First-principles data

* RbKMgCl4 [I4mm, No. 107]: PET-OMat-S (machine-learned potential) bulk elastic modulus 21 GPa